Simulation summary

Within TASK, O_i near the m-HfO2(001)/a-SiO2 interface (0.3 Å into the monoclinic HfO2 from interface 2, bonded to 2 Si at charge +2, bonded to 2 Si at charge -2) (remark: one site in one model; the defect moves or rebonds away from this site; the same calculation in HSE06 missed its lab check) is found to have an ε(0/-2) − E_VBM (monoclinic HfO2) of 1.76 eV.